Calculated properties

CsHg (P-1), r2SCAN structure, axes a < b < c | r2SCAN + SOC + Boltzmann transport with a constant relaxation time (remark: the same calculation in r2SCAN missed its lab check on Hall coefficients for a constant mean free path; the mean Hall coefficient's sign depends on the scattering that is assumed) | direction-averaged ordinary low-field Hall coefficient RH at 295 K (negative for electrons): -9.31 ×10⁻¹⁰ m³/C
wurtzite ZnO co-doped with Li (4.17% of cation sites) and Al (4.17% of cation sites), zero stress, one Zn44Li2Al2O48 special quasirandom structure (SQS) | DFT-r2SCAN (remark: the same calculation in r2SCAN+rVV10 missed its lab check) | ordinary component of the high-frequency dielectric tensor, E ⊥ c: 4.12 | ε∞ parallel to c: 4.19